First-principles data

Within GGA-PBEsol, orthorhombic BaSrSc4S4Se4 [#21] (remark: doubtful: the cell and its end members may not have kept one structure) is found to have a ΔE_mix vs. Cccm BaSc2S2Se2 and Cccm SrSc2S2Se2 of -0.777 meV per atom.